Computed values

bare cubic TaN(100), distorted, surface Ta atom (bonded to 5 N; 0.7 Å below the surface's top heavy atom; one of 16 alike) | r2SCAN ΔSCF on r2SCAN+rVV10 geometries (remark: its lab check passed, but had no case like this; the thin slab distorts; the surface is metastable, as it has a lower form; the slab is probably too thin, so it may be 0.4 eV off) | XPS chemical shift of Ta 4f7/2 from the substrate component: -0.18 eV | initial-state contribution to the Ta 4f7/2 core-level shift relative to the substrate peak: -0.31 eV | final-state term of ΔEB(Ta 4f7/2) relative to the substrate peak: 0.13 eV